Simulation summary

gaseous SiCl2(PMe3), name: dichloro(trimethylphosphine)silicon by binary-encounter-Bethe (BEB) theory on G0W0 levels//ωB97X-D3(BJ) (remark: not checked against measurements) -> electron energy at which the ionization cross section peaks 64 eV